Calculated properties

| Compound | System | Theory | Remark | Vertical level above valence band of amorphous InGaZn4O7 (charge -1 to -2) [eV] | Relaxation energy after the vertical transition (charge -1 to -2) [eV] | Vertical level above valence band of amorphous InGaZn4O7 (charge -2 to -1) [eV] | Relaxation energy after the vertical transition (charge -2 to -1) [eV] | Mass-weighted displacement ΔQ between the charge states (-1/-2) [amu^½ Å] |
|---|---|---|---|---|---|---|---|---|
| interstitial O near the interface of amorphous HfO2 on amorphous InGaZn4O7 | 7.1 Å into the amorphous InGaZn4O7 from interface 1, bonded to 1 In + 1 O + 1 Zn at charge 0, bonded to 1 Ga + 1 In + 1 Zn at charge -2 | HSE06 hybrid DFT | one site in one model; a metastable level; the defect moves or rebonds away from this site; not converged with the cell's size; this method missed its lab check; includes rebonding | 3.09 | 1.79 | 0.32 | 0.98 | 5.6 |